Within GGA-PBEsol, a B-for-In substitution in hexagonal InN (charge +1, 1 unpaired electron, B relaxed off the site) (remark: from a small supercell, whose images affect the defect strongly) is found to have a distance r(B–N) to the 3 nearest N atoms adjacent to B or to its site before relaxation of 1.54 angstrom and a B–N distance (4th nearest N among the neighbors of B and of its original site) of 3.12 angstrom.